Formula	Method	Remark	Result
tetragonal WO3 (001)/orthorhombic GeAsSe (001) junction	r2SCAN+rVV10	-	W_sep 0.225 J/m2; minimum atom–atom distance between film and substrate 2.99 angstrom; dipole potential step across the interface 0.656 eV
rhombohedral RbTmS2 (0001)/trigonal MgAl2C2 (0001) junction	r2SCAN+rVV10	-	W_sep 0.128 J/m2; minimum atom–atom distance between film and substrate 4.43 angstrom; dipole potential step across the interface -0.513 eV
cubic BaF2 (111)/cubic CeO2 (111) junction	r2SCAN+rVV10	-	W_sep 0.513 J/m2; minimum atom–atom distance between film and substrate 2.28 angstrom; dipole potential step across the interface -0.766 eV
cubic Al (110)/hexagonal Mg3BN3 (10-10) junction	r2SCAN+rVV10	this method failed a lab check: work of separation	W_sep 1.21 J/m2
cubic Rb2Te (111)/hexagonal MoSe2 (0001) junction	r2SCAN+rVV10	-	W_sep 0.251 J/m2; minimum atom–atom distance between film and substrate 3.61 angstrom; dipole potential step across the interface -1.33 eV
hexagonal CdBr2 (0001) [4H polytype]/orthorhombic SrGd2O4 (001) junction	r2SCAN+rVV10	-	W_sep 0.320 J/m2; minimum atom–atom distance between film and substrate 3.04 angstrom; dipole potential step across the interface -0.247 eV
cubic BaS (100)/tetragonal CdZnTe2 (100) [zincblende (110)] junction, coincidence cell 2	r2SCAN+rVV10	-	W_sep 0.349 J/m2; minimum atom–atom distance between film and substrate 2.69 angstrom; dipole potential step across the interface -1.51 eV
cubic Ag2MoO4 (111)/hexagonal MoSe2 (0001) junction	r2SCAN+rVV10	-	W_sep 0.561 J/m2; minimum atom–atom distance between film and substrate 2.81 angstrom; dipole potential step across the interface 1.43 eV
P63/mmc BN(0001) on R-3 SbI3(0001)	r2SCAN+rVV10	-	W_sep 0.256 J/m2; minimum atom–atom distance between film and substrate 3.68 angstrom; dipole potential step across the interface -0.165 eV
cubic KF (100)/orthorhombic Y3TaO7 (010) junction	r2SCAN+rVV10	-	W_sep 0.594 J/m2; minimum atom–atom distance between film and substrate 2.24 angstrom; dipole potential step across the interface -2.22 eV
tetragonal ZrO2 (001)/hexagonal BN (0001) junction, coincidence cell 2	r2SCAN+rVV10	-	W_sep 0.320 J/m2; minimum atom–atom distance between film and substrate 2.91 angstrom; dipole potential step across the interface 0.0905 eV
hexagonal Sr (0001)/tetragonal BaHCl (001) junction	r2SCAN+rVV10	this method failed a lab check: work of separation	W_sep 0.341 J/m2